Computed values

Task: estimate the r²SCAN ΔSCF on r²SCAN+rVV10 geometries result for an F atom (bonded to Xe) of intact adsorbed XeF2 on pristine monoclinic HfO2(-111) (0.76 nm⁻² coverage) (remark: not checked against measurements; at best metastable, as a reacted form is lower; less sure, as electrons probably drifted into a level that the hole pulls down).
Answer: F 1s core-level shift (CLS) from the line of F bound to Xe in gas-phase XeF2 -0.73 eV and electronic relaxation part of the fluorine 1s XPS shift, referenced to F attached to Xe in XeF2 vapour -2.10 eV